[PBEsol] ordered Ga0.75Al0.25P in Amm2, at 4.5 GPa: lattice parameter along the a axis = 3.791 Å, lattice constant b = 7.581 Å, unit-cell parameter c = 10.71 Å, density ρ = 3.883 g/cm^3, mean nearest-neighbor separation = 2.320 Å, shortest center-to-vertex distance in the P coordination polyhedron = 2.319 Å
[HSE06] ordered W0.5Mo0.5Te2 in P-6m2: computed lowest direct bandgap = 1.449 eV